Calculated properties

PBEsol run on an SnS-type monolayer of GeS, at -4% biaxial strain, in a form with no polar shift, on the polar form's lattice (remark: not checked against measurements) finished: energy relative to the polar form = 32.81 meV per 4-atom cell
PBEsol run on an SnS-type monolayer of GeSe, in a form with the polar displacement along the diagonal, on its own relaxed lattice (remark: not checked against measurements) finished: energy relative to the polar form = 6.48 meV per 4-atom cell
LDA run on single-layer SnTe with the SnS-type structure, at +4% strain along the armchair axis with the other axis held, in a form with no polar shift, on the polar form's lattice (remark: not checked against measurements) finished: energy relative to the polar form = 9.32 meV per 4-atom cell
r2SCAN+rVV10 run on SnS-type phase of monolayer SnS, +2% in-plane biaxial strain, no polar off-centering, same unit cell as the polar structure (remark: not checked against measurements) finished: energy relative to the polar form = 183.50 meV per 4-atom cell